First-principles data

| crystal | space group | system | functional | remark | result |
|---|---|---|---|---|---|
| MgSe2Sn | R-3m, no. 166 | at 2 GPa | SevenNet-0 (machine-learned potential) | - | average volume per atom 23.5 A^3/atom |
| AgCd2InS4 | I-42m, no. 121 | - | PBEsol | - | lowest zone-center optical phonon frequency (negative if imaginary) 43.19 cm-1 |
| Br5ClSTl2 | I4mm, no. 107 | - | LAK | doubtful: the cell and its end members may not have kept one structure | alloy formation enthalpy from the Fm-3m parent compounds Tl2SCl6 and Tl2SBr6 3.105 meV per atom |
| AuNiSn | I4/mmm, no. 139 | +1.5% uniaxial strain along [100] | SevenNet-0 (machine-learned potential) | - | average volume per atom 17.9 A^3/atom |